{"compound": "MgHg2STeSe", "space_group": "Cm", "method": "DFT-HSE06", "remark": "doubtful: it includes the strain energy of another functional's geometry", "mixing energy relative to MgHg₂STe₂ and MgHg₂SSe₂ in the P3m1 structure [meV/atom]": 3.898}